- SiO2 on pseudomorphic Si0.75Ge0.25(001) with the in-plane lattice constant of Si, Si dangling bond (backed by two Si and one Ge, a centre of the Pb family) near the interface, 0.9 Å into the Si0.75Ge0.25 from interface 1, Fermi level at the VBM of Si0.75Ge0.25, against H2 molecules: hybrid DFT (HSE06) (remark: one site in one model; not checked against measurements) formation energy of the charge state +1 defect from the hydrogen-passivated site 1.38 eV, formation energy of the charge state 0 defect from the hydrogen-passivated site 1.17 eV, formation energy of the charge state -1 defect from the hydrogen-passivated site 1.73 eV
- hcp Ru(0001) / one sheet of h-BN / hcp Ru(0001) junction, layers from the bottom up, 13:16:13 surface unit cells, at most 1.4% strain, close-packed rows turned 14° then 14° layer by layer, zigzag rows for the sheet: PBEsol + Landauer transport (remark: the same calculation in r2SCAN missed its lab check on sharp joins of pure metals; an idealized interface; a layer is distorted or partly rebuilt) RA 2.69 fΩ m², 1 − T̄ (T̄ = mean electron transmission probability) 81.8 %, areal Landauer conductance 0.3039 ×10¹⁵ S/m²
- shorted metal-ferroelectric-metal structure of Pca2_1 ZrO2(001) with Al(111) as top and bottom electrodes, single-domain film of 8 cation layers, sharp interfaces, fcc Al electrodes strained to the film lattice, P relative to cubic fluorite: self-consistent HSE06 on r²SCAN+rVV10 geometries (remark: the same calculation in HSE06 missed its lab check; the electrode is strained by up to 6.5%; a hybrid is unreliable in the metal) n-type Schottky barrier with polarisation pointing away from the interface 1.71 eV, n-type Schottky barrier with polarisation pointing towards the interface 1.81 eV, depth of the valence-band maximum below the electrode Fermi level (P away from the interface) 3.80 eV, p-type Schottky barrier with polarisation pointing towards the interface 3.70 eV
- gas-phase ligand exchange via proton transfer AlCl3 + (CH3)2NNH2 → Al(CH3N(CH3)NH)Cl2 + HCl: ωB97X-D3(BJ) length of the first reactant's aluminum–chlorine bond undergoing reaction 2.07 Å, Mayer bond order of the reacting Al-Cl bond in the first reactant 1.27, net charge on the Al atom in reactant 1 by Hirshfeld partitioning 0.54 e, length of the hydrogen–nitrogen bond that reacts in the second reactant 1.01 Å, Mayer bond order (MBO) of the reactive H–N bond in the second reactant 0.99
- CH3CH2CHC(ads) → CH2CH2CHC(ads) + H(ads) on the Ir(211) surface: harmonic transition-state theory on r²SCAN+rVV10//rev-vdW-DF2 (remark: the same calculation in rev-vdW-DF2 missed its lab check on barriers) log10 kf(200 °C) in s⁻¹ 9.8, log10 kf(300 °C) in s⁻¹ 10.3, log10 kf(400 °C) in s⁻¹ 10.6, base-10 logarithm of the per-site reverse rate constant in s⁻¹ at 300 °C and unit coverages 5.4
- InGaZnO4 in the amorphous phase, O atom (bonded to 2 In and 1 Zn at 1.92 to 2.12 Å), quenched sample no. 4, free of defects: DFT (r2SCAN) (remark: such values missed their lab check; a learned potential made the glass) ¹⁷O quadrupolar coupling constant C_Q 4.93 MHz, EFG tensor asymmetry 0.53
- amorphous SiO2 with 4.1 OH/nm², (cyclopentadienyl)tris(dimethylamido)hafnium adsorbed on a full inhibitor layer of acetic acid (bound by AcOH + OH* → C2H3O2* + H2O; 3.4 per nm²), 1.45 nm² supercell, gas pressure 10 Pa: transition-state theory on optB88-vdW//r²SCAN+rVV10 (remark: not checked against measurements; one patch of a glass that a learned potential made; the slab has a lower form; with estimated vibrations) log10 of the equilibrium fractional coverage by the intact molecule at 250 °C, ignoring reactions -6.3
- diamond cubic Si, substitutional N (NSi), +1 charge state, 1 × 10²⁰ defects per cm³, at 300 K within the relaxation time approximation, excluding scattering by free carriers: r²SCAN + T-matrix and Boltzmann transport (remark: this method missed its lab check on dopants that give free carriers) vibrational frequency below which modes carry 50% of the phonon heat flux 2.0 THz, MFP below which phonons contribute 50% of the lattice thermal conductivity 990 nm
- TiN(111) with a mixed O/OH termination (O:OH = 2:1) filling all sites of the next N layer, Cl atom (bonded to Mo; one of 2 alike) of intact adsorbed MoOCl4, at a coverage of 1.08/nm²: RPBE ΔSCF on r²SCAN+rVV10 geometries (remark: its lab check passed, but had no case like this; an idealized termination; a bond of the surface opens; a charge-transfer final state, so the main line may lie higher) Cl 2p3/2 XPS peak position on a Fermi-referenced binding-energy scale calibrated with one measured line 198.14 eV
- reaction Ru(chd)(CO)2* → Ru(CO)2* + chd* on Ru(10-11), chd: 1,3-cyclohexadiene: harmonic transition-state theory on rev-vdW-DF2 (remark: this method missed its lab check on barriers; only an estimate, as no saddle converged) log10 kf(200 °C) in s⁻¹ 6.4, log10 kf(300 °C) in s⁻¹ 7.7, log10 kf(400 °C) in s⁻¹ 8.6, base-10 logarithm of the per-site reverse rate constant in s⁻¹ at 300 °C and unit coverages 2.7
- AlCaPt (space group Pnma, no. 62), crystal structure from r2SCAN, cell edges b, a, c in order of increasing length: r²SCAN with spin–orbit coupling ρλ along the a axis at constant λ 23.6 ×10⁻¹⁶ Ω m², product of bulk resistivity and electron mean free path for current along b, with constant mean free path 10.6 ×10⁻¹⁶ Ω m², (ρ₀λ)_c, constant mean free path 48.5 ×10⁻¹⁶ Ω m², resistivity-mean free path product ρλ in the constant-λ approximation (from the orientationally averaged conductivity) 19.1 ×10⁻¹⁶ Ω m²
- gaseous ScCl2(SH), name: dichloro(sulfanyl)scandium: ωB97M-V//ωB97X-D3(BJ) Sc(3d) character of the attached electron's orbital at the anion's equilibrium geometry 59 %, Sc(4s) character of the attached electron's orbital at the anion's equilibrium geometry 24 %, excess-electron MO fraction outside the free atoms' occupied AO shells (optimized anion) 17 %, excess-electron orbital RMS radius (optimised anion) 1.6 Å
- non-crystalline In-Zn oxide of metal composition In:Zn = 5:1, Zn atom (bonded to 4 O at 1.89 to 2.08 Å), quenched sample no. 1, free of defects: LAK on r²SCAN geometries (remark: such values missed their lab check; a learned potential made the glass) ⁶⁷Zn quadrupolar coupling constant C_Q -17.3 MHz
- gas-phase dissociation AuMe3(PMe3) → AuMe2(PMe3) + CH3: ωB97M-V//ωB97X-D3(BJ) (remark: not checked against measurements) BDE at 0 K 2.48 eV
- antiparallel bilayer of GaSe-type AlTe on InSe sliding from AbbA BaaB to AbbA CbbC stacking, site order bottom to top, uppercase = anion, coherently strained layers: optB86b-vdW (remark: not checked against measurements; sensitive to the choice of valence shells) interlayer binding energy (in AbbA CbbC stacking) 18.94 meV/Å², sliding barrier (out of AbbA CbbC stacking) 21.67 meV per unit cell, sliding barrier per area (out of AbbA CbbC stacking) 1.524 meV/Å², sliding barrier (out of AbbA BaaB stacking) 16.31 meV per unit cell, peak interlayer shear stress (out of AbbA CbbC stacking) 329 MPa
- Si3W5 (space group I4/mcm, no. 140), randomly located tungsten vacancy defects (V_W), concentration 10% on the tungsten sublattice, 6.2 per 100 sites overall: r²SCAN on PBEsol geometries density of states at the Fermi level 0.46 states/(eV atom)
- aqueous conversion of [VO2(H2PO4)(H2O)3] (distorted octahedral, singlet, ligand bound by 1 phosphoryl O, protonated at phosphoryl O ×2) to [VO2(H2PO4)(H2O)2] (trigonal bipyramidal, singlet, ligand bound by 1 phosphoryl O, protonated at phosphoryl O ×2), balanced by liquid water; ligand, in any protonation state: phosphate: ωB97M-V/SMD//B3LYP-D4 with no outer waters (remark: not checked against measurements) ΔG° at 25 °C -10.1 kJ/mol
- the gas-phase ion-pair formation e⁻ + SeOF3 → SeOF2⁺ + F⁻ + e⁻: PBE0-D3(BJ)//ωB97X-D3(BJ) (remark: not checked against measurements) thermochemical reaction threshold ΔE(0 K) 9.46 eV
- slab model of the monoclinic HfO2 (001) surface (P21/c, free-standing, 6 cation layers), 2 O per face in a 26 Å² surface unit cell, each replaced with 2 F: HSE06 on r²SCAN+rVV10 geometries (remark: not checked against measurements; the k-mesh can miss a band edge) bulk-referenced electron affinity (average of the two surfaces) 4.69 eV
- one P atom filling a single Co vacancy 0.2 Å beneath the Al/Co-terminated (110) facet of CoAl, off-site relaxation of P: rev-vdW-DF2 (remark: this method missed its lab check on pure metals) formation energy of substitutional P on the Co site relative to PH3(g) − 3/2 H2(g) and ferromagnetic Co(s) -0.39 eV, impurity segregation energy, E(this site) − E(same site type 4.1 Å deep) -2.47 eV
- cobalt at the Σ19 (331)[1-10] symmetric tilt grain boundary in face-centered cubic copper, solute concentration at the boundary of 1 atom/1.11 nm²: DFT (r2SCAN) (remark: this method missed its lab check) segregation energy at the preferred site with respect to the substitutional position in bulk Cu (negative = exothermic) 0.00 eV
- 8-formula-unit anatase TiO2 cell containing 1 Nd_Ti and 1 F_O, stress-free Cm phase, most stable arrangement tested, ideal anatase frame with a ≤ b: r²SCAN+rVV10 (remark: not checked against measurements; its symmetry isn't settled; includes local shifts around the defects) avg. Ti polar shift ∥ a 0.028 Å, mean polar off-centring of titanium along the b axis 0.000 Å, site-averaged Ti polar displacement δc 0.064 Å
- bare AlN(10-10), band of the antisymmetric deformation of CH3 bonded to Si (mixed with the antisymmetric deformation of CH3 bonded to Al and Si; 4 modes per cell) at the reacting site after the step SiMe3(NMe2) → SiMe3* + NMe2*, in-plane cell area of 0.9 nm²: r²SCAN+rVV10 (remark: the product may have lower forms) assigned motion's contribution to the vibrational band 66 %
- gaseous WO(OH), name: hydroxooxotungsten: ωB97X-D3(BJ) Hirshfeld atomic charge of W 0.53 e, net Hirshfeld charge on the single-atom oxygen ligand of the central tungsten -0.38 e, Hirshfeld charge of the hydroxo ligand -0.16 e, Hirshfeld spin population on the W atom 2.95, Hirshfeld spin population on the terminal O atom bonded to the central W 0.00, unpaired spin population on the hydroxyl ligand from Hirshfeld analysis 0.05
- amorphous indium gallium zinc oxide with an atomic ratio of In:Ga:Zn = 1:4:1, Ga atom (bonded to 5 O; 3.99 Å from the defect) at interstitial H (charge -1; as H on metal; nearest metals Zn at 1.6 Å, Ga at 1.8 Å, Ga at 2.7 Å, Ga at 3.4 Å and Ga at 3.4 Å): LAK on r²SCAN geometries (remark: such values missed their lab check; a learned potential made the glass; usually not the lowest form at this charge) ⁷¹Ga quadrupolar coupling constant C_Q 19.1 MHz
- CH2C(CH2)NCHC* → CH2C(CH2)N* + CHC* on Si-terminated NiSi2(111): harmonic transition-state theory on optB88-vdW//rev-vdW-DF2 (remark: the same calculation in rev-vdW-DF2 missed its lab check on barriers) log10 kf(200 °C) in s⁻¹ 0.3, log10 kf(300 °C) in s⁻¹ 2.7, log10 kf(400 °C) in s⁻¹ 4.5, base-10 logarithm of the per-site reverse rate constant in s⁻¹ at 300 °C and unit coverages 5.1
- Ti adatom on freestanding monolayer buckled arsenene: rev-vdW-DF2 (remark: depends on the cell's size; such values missed their lab check) E(+/0) - E_VBM -0.01 eV, E_CBM - E(+/0) 1.57 eV, charge-state transition energy E(+1/0) on the absolute vacuum scale -5.50 eV
- bare tungsten(110), full inhibitor layer of 2,2,6,6-tetramethyl-3,5-heptanedione (enol) (bound by Hthd → C11H19O2* + ½ H2), A = 1.48 nm², θ = 1.3 molecules nm⁻²: optB88-vdW//r²SCAN+rVV10 (remark: r2SCAN+rVV10 missed its lab check on layers' densities and losses; this form may be reached only by further steps) mean per-molecule reaction energy (ΔE) -3.31 eV, ΔE_rxn for re-adsorbing the most weakly bound molecule -3.38 eV
- Cu–In pair (neutral atoms, isolated), lowest electronic state found, relative to the separated-atom limit: scalar-relativistic CCSD(T) (remark: not checked against measurements; less sure, as one determinant describes the pair poorly) interatomic potential at 1 Å 160.8 eV, interatomic potential at 1.1 Å 101.5 eV
- shorted SrMoO3(001)/BaTiO3(001)/SrMoO3(001) MFM stack (tetragonal P4mm ferroelectric, MoO2 electrode termination), 17 cation planes thick, ending in BaO, cubic perovskite SrMoO3 strained to fit the film, abrupt single-domain model, planes counted from the interface that the polarization points away from: r²SCAN+rVV10 (remark: not checked against measurements) mean cation Bader charge q_Bader in cation plane 7 1.56 e, mean cation Bader charge q_Bader in cation plane 8 2.30 e, mean cation Bader charge q_Bader in cation plane 9 1.56 e, mean cation Bader charge q_Bader in cation plane 10 2.30 e, mean cation Bader charge q_Bader in cation plane 11 1.56 e, mean cation Bader charge q_Bader in cation plane 12 2.29 e
- α-quartz GeO2, Cr on the Ge site (CrGe), using elemental reference phases for the atomic chemical potentials: hybrid DFT (HSE06) (remark: a hybrid suits this metal reservoir poorly; not checked against measurements) midgap formation energy 0.00 eV, q minimizing the formation energy E_f(q) at EF = Eg/2 above the VBM 0.00 e, ΔEf(q = +2) with the Fermi energy at the VBM -3.04 eV, ΔEf(q = +1) with the Fermi energy at the VBM -2.12 eV, ΔEf(q = 0) with the Fermi energy at the VBM 0.00 eV, ΔEf(q = -1) with the Fermi energy at the VBM 4.72 eV
- H interstitial in amorphous In-Ga-Zn-O (In:Ga:Zn = 3:1:2), q = -1, d(H–Ga) = 1.73 Å, d(H–In) = 1.92, 2.35 Å, nearest H···O = 2.28 Å: DFT (r2SCAN) (remark: a learned potential made the glass; this method's wavenumbers just missed their lab check) top harmonic frequency among the H vibrations 1438 1/cm, Bader charge of the hydrogen atom -0.47 e